Compound	System	Method	Bond length d_F–Si to the substrate before the impulse [Å]	q$_{Bader}$ of the kicked F (before the kick) [e]	Mean Bader charge on the bonded Si neighbors before the kick [e]
SiO$_{2}$ in the α-cristobalite phase with 4.9 F atoms per nm² on its (101) facet	recoil ejection of F from the surface, recoil of the topmost F atom (1 F-Si bond to the surface) at 50° to the outward normal, random open azimuth, 1.63 nm² supercell at 0 K	r2SCAN	1.57	-0.83	3.24